Simulation summary

compound	symmetry	theory	result
Bi1 Gd3 O14 Sn4	R-3m, no. 166	DFT (r2SCAN)	spontaneous magnetization 0.28 T
Cd1 Mo1 Np1 O6	P4_2nm, no. 102	r²SCAN+U	formation energy -2.25 eV atom⁻¹
In1 La1 S3	P2_1/m, no. 11	r²SCAN+rVV10 shifted to the HSE06 gap	index of refraction at 589 nm for light polarized 25° from the c-axis 2.49; n (E ∥ b, λ = 589 nm) 2.64; 589 nm refractive index along an indicatrix axis inclined at 39° to a 2.69
Ca6 Cu1 In5	Cmmm, no. 65	DFT (r2SCAN)	main component V_zz of the EFG tensor at Cu -0.77 ×10²¹ V/m²; EFG asymmetry parameter η at the Cu site 0.26; abs(C_Q) for Cu 4.09 MHz; highest nuclear quadrupole resonance frequency of copper 2.07 MHz
Br6 Cs1 Cu1 Zr1	C2, no. 5	r²SCAN+rVV10	main component V_zz of the EFG tensor at Cs -5.60 ×10²¹ V/m²; EFG asymmetry parameter η at the Cs site 0.77; abs(C_Q) for Cs 0.464 MHz; highest nuclear quadrupole resonance frequency of cesium 0.093 MHz; main component V_zz of the EFG tensor at Cu -2.41 ×10²¹ V/m²; EFG asymmetry parameter η at the Cu site 0.66
C17H14S	P-1, no. 2	r²SCAN+rVV10	hole eff. mass (14° from [10−1]) 2.0 mₑ; hole eff. mass (25° from [101]) 2.8 mₑ; hole effective mass at 12° from the normal to the ac plane 8.1 mₑ
F2 Hg3 O2	P2_1/c, no. 14	DFT (r2SCAN)	formation energy -0.91 eV atom⁻¹
B5 Cd1 La1 O10	P2_1/c, no. 14	DFT (r2SCAN)	dE_g/dP 56.1 meV/GPa; calculated slope of E_g versus the natural logarithm of volume -8.16 eV; calculated derivative of the smallest direct gap with respect to ln V -7.63 eV; bulk modulus B 145 GPa